rhombohedral K4BeAsP (R3m) | SCAN (remark: doubtful) | hole mass (harmonic mean over directions) 2.712 m_e
orthorhombic SnPtS2Te2 (Imm2) | PET-OMAD-S (machine-learned potential) | bulk modulus 33 GPa
monoclinic C10H4Cl2N4S4 (P2_1/c) | vdW-DF2 (remark: doubtful: it includes the strain energy of another functional's geometry) | energy of formation 0.02 eV/atom
Ru6Al4SiGe (C2/m), +0.5% uniaxial strain along [100] | PBEsol | volume 13.0 Å³/atom
monoclinic PdPt2Ni8 intermetallic (C2/m) | r²SCAN | energy of formation -0.04 eV/atom
monoclinic potassium ruthenium oxide KRuO3 (P2_1/c), +1% biaxial strain in the (001) plane | LDA (remark: doubtful: the k-mesh, or the interpolation on it, may be too coarse) | net moment 0.05 μB/atom
monoclinic lead cadmium tin sulfide PbCdSn2S4 (P2/m) | HSE06 | calculated band gap 0.00 eV
tetragonal copper niobium oxide CuNb2O6 (P4_2/mnm) | PBEsol | net moment 0.11 μB/atom
rhombohedral platinum gallium silicide Pt6Ga8Si (R-3) | PET-MAD-S 1.6 (machine-learned potential) | bulk modulus 143 GPa
Mn4Ni5 (I4/mmm) | r²SCAN (remark: not the ground state) | energy of formation -0.15 eV/atom
C9H7P3 (P-1) | rVV10 | density 1.404 g/cm³ | mean distance to the nearest neighbour 1.244 Å | lattice constant a 3.999 Å | lattice constant b 9.309 Å | lattice constant c 13.50 Å | mean distance from the P site to its first shell of neighbours 1.717 Å
rhombohedral LaAlO3 (R-3c), +1% biaxial strain in the (10-10) plane | HSE06 | lattice constant c 13.19 Å | density 6.488 g/cm³ | mean distance to the nearest neighbour 2.020 Å | shortest distance from O to its first shell of neighbours 1.900 Å | longest distance from O to its first shell of neighbours 1.915 Å | strain normal to the (10-10) plane -0.867 %; vs expt.: unstrained LaAlO3 (pseudocubic perovskite, R-3c): density 6.51 g/cm³ (single crystal, 298 K); unstrained LaAlO3 (rhombohedral perovskite, R-3c): c = 13.12 Å